First-principles data

| Formula | Space group | Case | Theory | Remark | Result |
|---|---|---|---|---|---|
| CH$_2$N* dissociation into CH$_2$* + N* on ScSi(010) (Sc/Si termination, c < a < b setting) | - | - | harmonic transition-state theory on optB88-vdW//rev-vdW-DF2 | the same calculation in rev-vdW-DF2 missed its lab check on barriers | log10(k$_1$/s⁻¹), forward step, T = 200 °C 0.7; log10(k$_1$/s⁻¹), forward step, T = 300 °C 2.8; log10(k$_1$/s⁻¹), forward step, T = 400 °C 4.3; log10 of the backward rate constant in site⁻¹ s⁻¹ at 300 °C and unit coverages 3.7 |
| cubic SrTiO$_3$ (Pm-3m) with W/(W+Ti) = 6.25% (1.0×10²¹ cm⁻³) | - | periodic dopants in charge state q = 0, undoped lattice parameters from r2SCAN, w/o SOC | r2SCAN meta-GGA | not checked against measurements | free electrons per dopant 2 |
| wurtzite AlN | P6$_3$mc, hexagonal | $\mathrm{Li_{Al}}$, charge state -1, total spin 1/2, approximate point group C3v | HSE06 hybrid DFT | - | total spin population on the Al atoms 0.00 electrons; total spin population on the Li atoms 0.02 electrons; total spin population on the N atoms 0.98 electrons |
| trigonal Ni$_2$Al$_3$ | P$\bar{3}$m1, trigonal | isolated [0001] nanowire with a diameter of 0.59 nm, made, wire stoichiometry Al$_6$Ni$_4$, 10 atoms in the 1D unit cell, temperature 300 K, axial current flow | PBEsol on rescaled r2SCAN geometries | not checked against measurements; gapped, so only thermal carriers conduct and the value is very unsure | ballistic Landauer conductance 0.517 G₀; ballistic conductance per unit cross-sectional area 0.144 ×10¹⁵ S/m²; bulk-normalized ballistic conductance per area 0.313; σ/σ$_{bulk}$ (same constant τ) 0.0981 |